Calculated properties

Q: What does r2SCAN+D3(BJ)-ATM give for MgZn3W4O16 (space group P2) (remark: doubtful: it includes the strain energy of another functional's geometry)?
A: The heat of formation is -2.3 eV atom⁻¹.

Q: What does DFT (LDA) give for CsLu2F7 (space group Cmmm) (remark: doubtful: it includes the strain energy of another functional's geometry)?
A: The heat of formation is -4.0 eV atom⁻¹.